{"compound": "CH3NCH2 adsorbed on silicon-terminated Mo3Si(110) after deposition of 11.8 at./nm² of silicon", "system": "1.35 nm² of surface per periodic cell", "method": "optB88-vdW//rev-vdW-DF2", "remark": "the same calculation in rev-vdW-DF2 missed its lab check on clean surfaces", "adsorption energy E_ads (negative = bound) [eV]": -1.83, "change in adsorption energy relative to the clean surface (positive = weaker binding) [eV]": -0.17}